With r²SCAN, we obtain for the (11-20) Ga2Lu3Mn3Si surface (P-62m, #189) a surface energy σ of 1.58 J m-2.
With strained cells' levels (r2SCAN, without spin-orbit coupling), we obtain for Al2BiSe4 (P4/nnc, #126) an electron deformation potential of 1.0 eV.
With anisotropic Eliashberg theory in r2SCAN, we obtain for S4Sc3 (I4/mmm, #139) a Tc (anisotropic Eliashberg, r2SCAN, any SOC correction included) of 0.0 K.
Calculations on the (101) surface of defect chalcopyrite HgGa2Se4 (I-4) with r²SCAN yield a surface energy σ of 0.39 J m-2.
Calculations on the (0 0 1) AgAl2AsSe2 surface (I-4m2, #119) with r2SCAN+rVV10 (remark: may be polar) yield a surface energy σ of 1.18 J m-2.
With r2SCAN+rVV10, we obtain for the (1 -1 1) BiHg8 surface (P-1, #2) a WF of 4.35 eV.
Calculations on vaterite-type BErO3 (C2/c, #15) with r²SCAN yield a modulus of elasticity in shear of 110 GPa and a tensile modulus of 276 GPa.
With HSE06, we obtain for vacancy-ordered double perovskite Cs2I6Ti a theoretical energy band gap of 1.79 eV. In the lab, it shows a band gap of 1.02 eV.
With r²SCAN, we obtain for Ba4O3 (R-3m, #166) a net magnetization of 0.00 μ_B/atom.
With r²SCAN, we obtain for the (1 1 0) Al2S2Te surface (Cc, #9) (remark: may be polar) a surface energy σ of 0.31 J m-2.
With r2SCAN+rVV10, we obtain for Sn2Te3Tl (Immm, #71) a mean atomic volume of 31.8 A^3/atom.
Calculations on OS4Zn5 (I-4m2, #119) (temperature: 300, mass of: Zn, mass: 112.4) with Boltzmann equation in r2SCAN, with Zn's mass set to 112.4 yield a coherence fraction κC/(κP + κC) at room temperature from r2SCAN BTE calculations with one element's mass modified of 1.41 %, a four-phonon scattering fraction for heat-carrying modes at room temperature from the Boltzmann transport equation with r2SCAN and an altered atomic mass for one element of 13.8 %, a mean free path above which phonons carry half of the heat at room temperature (Boltzmann transport equation, r²SCAN, altered mass for one element) of 221.5 nm, a BTE-calculated LTC along the a axis at room temperature using r2SCAN with one element assigned a different mass of 13.84 W/(m K), a κL along b at room temperature (r2SCAN, phonon BTE, modified mass for one element) of 13.84 W/(m K) and a c-axis lattice thermal conductivity at room temperature from the Boltzmann transport equation in r2SCAN with the atomic mass of one element altered of 11.12 W/(m K).
Calculations on GeRb2Se3 (C2/m, #12) with HSE06 yield a theoretical minimum direct band gap of 2.56 eV.
With r²SCAN, we obtain for Ni7Re (Fm-3m, #225) an incompressibility of 240 GPa.
Calculations on delafossite CuGaO2 (R-3m) with Boltzmann equation in r2SCAN yield a Wigner coherence term as a fraction of the total lattice thermal conductivity at room temperature (r2SCAN, Boltzmann transport) of 0.46 %, a κL anisotropy (max/min) at room temperature from the r²SCAN phonon BTE of 1.85, a 300 K lattice thermal conductivity (LTC) in the lowest-κ direction from r2SCAN Boltzmann transport calculations of 23.65 W/(m K), a mean phonon Γ/ω at room temperature (r2SCAN BTE) of 1.58 % and a mean phonon thermal conductivity at room temperature calculated with the r2SCAN functional of 30.4 W/(m K).
Calculations on the (110) surface of SmIO5 (C2/c) with r2SCAN+rVV10 (remark: may be polar) yield a surface energy σ of 1.09 J m-2.
Calculations on ordered In1.5Al0.5O3 (R3, #146) with r²SCAN yield a mean atomic volume of 11.5 A^3/atom.
Calculations on Li2O6TeTi (Pnn2, #34) with r2SCAN+rVV10 yield a modulus of elasticity in shear of 63 GPa and a tensile modulus of 160 GPa.
With PBEsol, we obtain for B20 GeRu (P213, #198) a modulus of elasticity in shear of 90 GPa and a tensile modulus of 234 GPa.
With HSE06, on the structure from r2SCAN+U, of the electrons alone, at long wavelengths, we obtain for tetragonal spinel CoMn2O4 a birefringence magnitude of 0.305 and an index of refraction of 2.238.
With HSE06, we obtain for Cu2Se5Sr2Th (C2/m, #12) a theoretical energy band gap of 1.33 eV.
With r²SCAN, we obtain for La2Fe2Co15 (R-3m) an incompressibility of 134 GPa.
Calculations on Cd2SSe2Zn (Cmc21, #36) with r²SCAN yield an incompressibility of 59 GPa.
Calculations on Ba2NbO4 (I4/mmm) with r²SCAN yield a degree of current spin polarization (negative when minority-spin dominated) of 0.00 %, a minimum plasma frequency over all directions of 0.49 eV, a maximum directional plasma frequency ωp,max of 3.35 eV, a bulk resistivity times mean free path, ρ0λ of 29.7 10⁻¹⁶ Ω m², a best-axis resistivity scaling figure of merit ρ0 × λ of 20.1 10⁻¹⁶ Ω m² and a resistivity × electron MFP, worst axis of 640.3 10⁻¹⁶ Ω m².
Calculations on Ca2CuPt2 (Immm, #71) with isotropic Eliashberg theory in r2SCAN yield a superconducting critical temperature Tc (isotropic Migdal–Eliashberg, r2SCAN) of 0.0 K.
With r²SCAN, we obtain for Ta4BeAl (P4/mcc) a formation energy of -0.24 eV/atom.
Calculations on FeZrF6 (R-3) with r²SCAN yield an incompressibility of 8 GPa.
Calculations on the (0 1 0) O7STe2 surface (Pmn21, #31) with r2SCAN+rVV10 yield a surface energy σ of 0.38 J m-2.
Calculations on PaRu2 (Cmmm, #65) with r²SCAN yield a formation energy of -0.44 eV/atom.
Calculations on ordered Mg0.75Zn0.25O (Cm, #8) with r2SCAN+rVV10 yield a mass per unit volume of 3.58 g/cc, an E_hull (compound itself excluded from the hull) of 98 meV atom⁻¹ and an E_coh per atom of 4.90 eV/atom.
Calculations on Co4Mn3Si (I4/mmm, #139) (j: 0.3, double counting: fixed, bands: r2scan, kelvin: 600) with r2SCAN+DMFT at 600 K with J = 0.3 eV and a fixed double counting, paramagnetic, with an assumed rate for phonons yield a DMFT resistivity in the paramagnetic state at 600 K of 57 micro-ohm cm.
With r2SCAN+rVV10, we obtain for Cd2GeP4Sn (I-4, #82) a net magnetization of 0.00 μ_B/atom.